Simulation summary

When a 5-atom Mo cluster on bare β-Si3N4(0001) (unreacted with the surface) is calculated with r2SCAN+rVV10 (remark: this method missed its lab check; an atom lies within the surface; the surface is metastable, as it has a lower form; the flat form isn't level), the energy of the heaped or upright form less the flat-lying form is 0.79 eV.
When a free-standing (110) film of 8 cation layers cut from polar orthorhombic (Pca21) HfO2 (polar axis c, with 1 HCl taken up on each face per 36 Å² cell) is calculated with r2SCAN+rVV10 (remark: not checked against measurements), the mean cation–chlorine bond length for 1-fold coordinated surface chlorine is 2.41 Å, the mean QTAIM charge of surface chlorine bonded to 1 cation is -0.69 e, the mean surface M–(μ_3-O) bond distance is 2.09 Å, the average Bader charge of surface O_3c is -1.30 e, the ⟨M–OH⟩ bond length for surface OH shared by 2 metal centers is 2.18 Å and the average Bader charge of surface OH bonded to 2 cations is -0.69 e.
When the band of the Si-O stretch of OH bonded to Si (mixed with the motion of the slab's own bonds; the higher in wavenumber of 2 such; one mode per cell) at the reacting site before the step O-H* + SiMe3Cl → O-SiMe2Cl* + CH4 on amorphous SiO₂ with 4.1 OH/nm² (1.5 nm² cell) is calculated with DFT (PBEsol) (remark: one small patch, and a learned potential made the glass), the mean length of the bonds involved in the stretch is 1.629 Å.
When IrO(hfac)* → IrO* + hfac* on the Ir(211) surface (hfac: hexafluoroacetylacetonate) is calculated with r2SCAN+rVV10//rev-vdW-DF2 (remark: this method puts whole depositions too far uphill), the energy of reaction with all species adsorbed separately is -0.74 eV.
We ran B2GP-PLYP-D3(BJ)//ωB97X-D3(BJ) on the F⁻ + MoHF₂⁺ ion-pair channel of gas-phase MoHF₃ under electron impact (remark: not checked against measurements) and found that its thermochemical threshold Eth(0 K) is 10.82 eV.
We ran optB88-vdW on rev-vdW-DF2 geometries on an ordered monolayer of the thiol C11H24OS (R-SH → RS* + ½ H2, R = 11-hydroxyundecyl) on bare Mo(110) (4.77 molecules per nm², 1 per cell) (remark: this kind of calculation missed its lab check; such changes were mostly too negative; noisy by about 0.05 eV) and found that its work function shift ΔΦ on coating is -2.70 eV.
When orthorhombic Lu₂ReC₂ (space group No. 62) (r2SCAN structure, axes b < a < c) is calculated with r2SCAN + SOC + Boltzmann transport with a constant mean free path (remark: the same calculation in r2SCAN missed its lab check), the initial slope dρ_H/dB of the ordinary Hall resistivity for B ∥ a at 295 K (negative if electron-like) is -2.54 ×10⁻¹⁰ m³/C, the weak-field ordinary Hall coefficient at 295 K with the magnetic field along the b axis is 14.9 ×10⁻¹⁰ m³/C, the ordinary Hall resistivity per unit field ρH/B at 295 K for weak B along c (negative for electron-like conduction) is -0.847 ×10⁻¹⁰ m³/C and the direction-averaged initial slope dρ_H/dB of the ordinary Hall resistivity at 295 K (negative if electron-like) is 3.82 ×10⁻¹⁰ m³/C.
We ran DFT (LDA) on rutile-phase TiO₂ with 2 substitutional Sn on the Ti sublattice per 8-formula-unit supercell (one quasi-random cell, stress-free, space group P1, the ideal rutile cell's axes a ≤ b) (remark: not checked against measurements) and found that its unit-cell dimension a is 4.600 Å, its b-axis lattice constant is 4.600 Å, its unit cell parameter c is 2.990 Å and its Vf.u. is 31.63 Å³.